At the PBEsol + transition-state theory with r2SCAN vibrations level, the Rh adatom on the MnP-type RhSi(101) surface with mixed Rh/Si termination (most stable rearrangement of the surface atoms found with 1×1 periodicity) (remark: the same calculation in r2SCAN missed its lab check on pure metals' adatoms) shows a log10 of the defect diffusion coefficient in cm²/s at 300 °C perpendicular to [010] of -14.1, a decimal logarithm of the thickness-weighted surface mass diffusivity δD in cm³/s at 100 °C, across [010], in the stoichiometric crystal of -45.3, a decimal logarithm of the thickness-weighted surface mass diffusivity δD in cm³/s at 300 °C, across [010], in the stoichiometric crystal of -32.5 and a decimal logarithm of the thickness-weighted surface mass diffusivity δD in cm³/s at 400 °C, across [010], in the stoichiometric crystal of -29.0.